With DFT (r2SCAN), we obtain for V_O–2H complex near the interface of a-Al2O3 on a-InGaZnO4 (1.4 Å into the amorphous Al2O3 from interface 2) (remark: one site in one model; a nearby site is lower; a lower state of another sort isn't counted; a lower structure may be missing; the passivant doesn't stay bonded at the defect; includes a wider rearrangement of the stack; an unsure charge correction; not checked against measurements) a BE (positive if bound) vs. 2 separate interstitial H 5.2 Å into a-Al2O3, E_F set at the a-InGaZnO4 VBM of -0.23 eV, a dissociation energy into 2 separate interstitial H atoms 5.2 Å into amorphous Al2O3 (positive if bound), Fermi level at midgap in amorphous InGaZnO4 of -0.23 eV and a binding energy (positive if bound) relative to 2 separate atoms of interstitial H 5.2 Å into the amorphous Al2O3, Fermi level at the CBM of amorphous InGaZnO4 of -0.23 eV.